First-principles data

## orthorhombic As3Cd2CsMg2 [Pmmm]
DFT (PBEsol) results
formation energy: -0.46 eV per atom

## ScAlTa2O8 [P2/m]
DFT (r2SCAN) results
formation energy: -3.32 eV per atom